Calculated properties

DFT-LDA gives MnB4 (manganese boride) (Pnnm) a mean density of states in a window of roughly ±0.4 eV centred on EF of 0.281 states/eV per atom, a spin polarisation in the vicinity of the Fermi level of 6.42 % and a highest spin moment of any atom of 0.381 μB.

r²SCAN+rVV10 predicts that a V_Se^0 center (site 2 of 5) in Ta2Mo2Se5Te3 (P3m1) (36-atom cell) has a mean density of states in a window of roughly ±0.4 eV centred on EF of 0.274 states/eV per atom, a spin polarisation in the vicinity of the Fermi level of -20.73 %, a M_tot per cell of 5.019 μB and a highest spin moment of any atom of 0.465 μB.

r²SCAN+rVV10 gives a Cu_Ni center in NbNi2Si2 (niobium nickel silicide) (I4/mmm) (1 in 10) a mean density of states in a window of roughly ±0.4 eV centred on EF of 0.469 states/eV per atom.

DFT-LDA predicts that Ca3PdIn3Ge2 (P31m) has a mean density of states in a window of roughly ±0.4 eV centred on EF of 0.355 states/eV per atom.

HSE06 hybrid DFT gives a Ga_Au center (8-fold site) in Ba3LaAu4 intermetallic (P4/mmm) (1 in 16) a mean density of states in a window of roughly ±0.4 eV centred on EF of 0.639 states/eV per atom.

DFT (PBEsol) gives Nb8BC3 (C2/m) a mean density of states in a window of roughly ±0.4 eV centred on EF of 0.549 states/eV per atom and a ΔH_mix relative to Nb2C (Pnnm) and Nb2B (Pnnm) of -6.420 meV atom⁻¹.

rev-vdW-DF2 predicts that a Pb_W center in WGe2 (tungsten germanide) (I4/mmm) (11.1% Pb) has a mean density of states in a window of roughly ±0.4 eV centred on EF of 0.313 states/eV per atom.

rVV10 predicts that a neutral Nb-on-Mo antisite in NbWMoS6 (P3m1) (36-atom cell) has a mean density of states in a window of roughly ±0.4 eV centred on EF of 0.371 states/eV per atom.

DFT (PBEsol) predicts that Ti5NbAl6 intermetallic (Immm) has a mean density of states in a window of roughly ±0.4 eV centred on EF of 0.801 states/eV per atom.

r²SCAN+SOC predicts that a N_i^0 center in HfTi5V2N4 (hafnium titanium vanadium nitride) (Pm) (36-atom cell) has a mean density of states in a window of roughly ±0.4 eV centred on EF of 0.518 states/eV per atom.

r2SCAN meta-GGA gives Ga substituting for B in RuB2 (Pmmn) (6.25% Ga) a mean density of states in a window of roughly ±0.4 eV centred on EF of 0.247 states/eV per atom.

r2SCAN meta-GGA predicts that S substituting for As in LiRaAgAs2 (I-4m2) (1 in 10) has a mean density of states in a window of roughly ±0.4 eV centred on EF of 0.202 states/eV per atom.